First-principles data

r²SCAN+rVV10 predicts that amorphous Ti88Sc12 oxide (remark: a learned potential made the glass) has a high-frequency dielectric constant ε∞ of 5.46 and a static dielectric constant of 29.2.

r²SCAN+rVV10 predicts that amorphous ZrO2–TiO2 (79 mol% ZrO2, 21 mol% TiO2) (remark: a learned potential made the glass) has a high-frequency dielectric constant ε∞ of 4.98 and a static dielectric constant of 25.6.

r²SCAN+rVV10 predicts that amorphous (In2O3)0.493(SiO2)0.328(GeO2)0.179 (remark: a learned potential made the glass) has a high-frequency dielectric constant ε∞ of 3.64 and a static dielectric constant of 12.6.

r²SCAN+rVV10 gives amorphous Si67Zr24B9 oxynitride with 16% N (remark: a learned potential made the glass) a high-frequency dielectric constant ε∞ of 2.93 and a static dielectric constant of 7.48.

r²SCAN+rVV10 predicts that amorphous (HfO2)0.707(Y2O3)0.122(Nb2O5)0.098(ZrO2)0.073 (remark: a learned potential made the glass) has a high-frequency dielectric constant ε∞ of 4.45 and a static dielectric constant of 22.2.

r²SCAN+rVV10 gives amorphous Si0.65Y0.27Al0.08O1.327N0.332 (remark: a learned potential made the glass) a high-frequency dielectric constant ε∞ of 3.10 and a static dielectric constant of 8.92.

r²SCAN+rVV10 predicts that amorphous (SiO2)0.7(GeO2)0.2(SrO)0.1 (remark: a learned potential made the glass) has a high-frequency dielectric constant ε∞ of 2.37 and a static dielectric constant of 5.43.

r²SCAN+rVV10 gives amorphous Si0.72Y0.21Al0.07O0.383N0.985 (remark: a learned potential made the glass) a high-frequency dielectric constant ε∞ of 4.03 and a static dielectric constant of 11.5.

r²SCAN+rVV10 predicts that amorphous Si0.69Zr0.24B0.07O1.196N0.513 (remark: a learned potential made the glass) has a high-frequency dielectric constant ε∞ of 3.27 and a static dielectric constant of 8.11.

r²SCAN+rVV10 predicts that amorphous (La2O3)0.538(Ta2O5)0.349(BaO)0.113 (remark: a learned potential made the glass) has a high-frequency dielectric constant ε∞ of 4.19 and a static dielectric constant of 23.3.

r²SCAN+rVV10 gives amorphous (SiO2)0.82(La2O3)0.06(MgO)0.087(K2O)0.033 (remark: a learned potential made the glass) a high-frequency dielectric constant ε∞ of 2.47 and a static dielectric constant of 6.83.

r²SCAN+rVV10 predicts that amorphous Si–Zr–Ca–O–N (28.1 at.% Si, 7.7 at.% Zr, 2.7 at.% Ca, 35.6 at.% O and 25.8 at.% N) (remark: a learned potential made the glass) has a high-frequency dielectric constant ε∞ of 3.54 and a static dielectric constant of 10.1.

r²SCAN+rVV10 predicts that amorphous La53Si26Al21 oxide (remark: a learned potential made the glass) has a high-frequency dielectric constant ε∞ of 3.45 and a static dielectric constant of 16.5.

r²SCAN+rVV10 gives amorphous Si0.51Al0.49O1.457N0.199 (remark: a learned potential made the glass) a high-frequency dielectric constant ε∞ of 2.63 and a static dielectric constant of 6.23.

r²SCAN+rVV10 predicts that amorphous (Ta2O5)0.351(TiO2)0.649 (remark: a learned potential made the glass) has a high-frequency dielectric constant ε∞ of 4.78 and a static dielectric constant of 24.3.

r²SCAN+rVV10 gives amorphous (HfO2)0.925(La2O3)0.075 (remark: a learned potential made the glass) a high-frequency dielectric constant ε∞ of 4.33 and a static dielectric constant of 20.7.

r²SCAN+rVV10 predicts that amorphous Hf74La17Si9 oxynitride with 30% N (remark: a learned potential made the glass) has a high-frequency dielectric constant ε∞ of 5.01 and a static dielectric constant of 23.1.

r²SCAN+rVV10 predicts that amorphous H32N31Si30B7 (2.419 g/cc) (remark: a learned potential made the glass) has a high-frequency dielectric constant ε∞ of 4.46 and a static dielectric constant of 7.49.

r²SCAN+rVV10 gives amorphous SnO2–ZnO (61 mol% SnO2, 39 mol% ZnO) (remark: a learned potential made the glass) a high-frequency dielectric constant ε∞ of 4.32 and a static dielectric constant of 15.3.

r²SCAN+rVV10 predicts that amorphous Si0.57Al0.23B0.12Ba0.08O0.732N0.675 (remark: a learned potential made the glass) has a high-frequency dielectric constant ε∞ of 3.14 and a static dielectric constant of 7.75.

r²SCAN+rVV10 gives amorphous B63Si20Mg17 oxide (remark: a learned potential made the glass) a high-frequency dielectric constant ε∞ of 2.27 and a static dielectric constant of 4.70.

r²SCAN+rVV10 predicts that amorphous Si55H45 at 1.650 g/cm³ (remark: a learned potential made the glass) has a high-frequency dielectric constant ε∞ of 6.84 and a static dielectric constant of 7.97.

r²SCAN+rVV10 predicts that amorphous Zn62Ge30In8 oxide (remark: a learned potential made the glass) has a high-frequency dielectric constant ε∞ of 3.75 and a static dielectric constant of 11.9.

r²SCAN+rVV10 gives amorphous (Ta2O5)0.84(Al2O3)0.16 (remark: a learned potential made the glass) a high-frequency dielectric constant ε∞ of 3.96 and a static dielectric constant of 16.9.

r²SCAN+rVV10 predicts that amorphous (HfO2)0.877(Sc2O3)0.07(MgO)0.053 (remark: a learned potential made the glass) has a high-frequency dielectric constant ε∞ of 4.36 and a static dielectric constant of 20.7.

r²SCAN+rVV10 gives amorphous B50N50 (2.735 g/cc) (remark: a learned potential made the glass) a high-frequency dielectric constant ε∞ of 4.59 and a static dielectric constant of 7.55.

r²SCAN+rVV10 gives amorphous Hf59La32Sr9 oxynitride with 30% N (remark: a learned potential made the glass) a high-frequency dielectric constant ε∞ of 4.92 and a static dielectric constant of 22.5.

r²SCAN+rVV10 predicts that amorphous Hf0.54Mg0.38Sr0.08O1.405N0.09 (remark: a learned potential made the glass) has a high-frequency dielectric constant ε∞ of 3.92 and a static dielectric constant of 17.2.

r²SCAN+rVV10 predicts that amorphous (Ta2O5)0.5(Bi2O3)0.26(Nb2O5)0.24 (remark: a learned potential made the glass) has a high-frequency dielectric constant ε∞ of 4.51 and a static dielectric constant of 24.3.

r²SCAN+rVV10 gives amorphous Ga24Sb18Se58 (at.%) (remark: a learned potential made the glass) a high-frequency dielectric constant ε∞ of 8.51 and a static dielectric constant of 18.8.

r²SCAN+rVV10 gives amorphous Hf0.7La0.23Y0.07O0.868N0.655 (remark: a learned potential made the glass) a high-frequency dielectric constant ε∞ of 5.52 and a static dielectric constant of 26.5.

r²SCAN+rVV10 gives amorphous In14Si19As7Se60 (at.%) (remark: a learned potential made the glass) a high-frequency dielectric constant ε∞ of 5.97 and a static dielectric constant of 10.3.